Simulation summary

TASK predicts that an O vacancy plus N close to the interface between orthorhombic-phase HfO$_{2}$(100) and amorphous SiO$_{2}$ (0.7 Å from interface 1, on the orthorhombic HfO$_{2}$ side) (remark: one site in one model; a metastable level in HSE06; the defect moves or rebonds away from this site; includes a wider rearrangement of the stack; a nearby site is lower; a lower state of another sort isn't counted; the same calculation in HSE06 missed its lab check) has a (+4/+3) charge transition level above the VBM of orthorhombic HfO$_{2}$ of 0.87 eV.

TASK gives an O vacancy near the interface of orthorhombic HfO$_{2}$(100) on amorphous Al$_{2}$O$_{3}$ (distance to interface 2 = 1.9 Å, in a-Al$_{2}$O$_{3}$, Al coordination number 3) (remark: one site in one model; not converged with the cell's size; a lower structure may be missing; the same calculation in HSE06 missed its lab check) a (+2/0) charge transition level above the VBM of orthorhombic HfO$_{2}$ of 3.24 eV.